Simulation summary

Formula	Space group	Theory	min. optical phonon freq. at Γ (imag. as negative) [1/cm]
AlGa4PAs4	No. 160	PET-MAD-S 1.6 (machine-learned potential)	45.22
Mg4IrNiIn2	P-6m2	MACE-MPA-0 (machine-learned potential)	57.47
RuNi2Al3	No. 123	DFT (PBEsol)	133.2
Y3Rh2Pt	No. 123	hybrid DFT (HSE06)	55.80
C4H3BrN2	No. 14	PET-OMat-S+D3(BJ) (machine-learned potential)	-34.04
InAlSe2	No. 15	DFT (r2SCAN)	24.07
LuIn3C3	No. 194	PET-OMat-S (machine-learned potential)	36.96
TaPd6Sb	P4/mmm	DFT (PBEsol)	76.69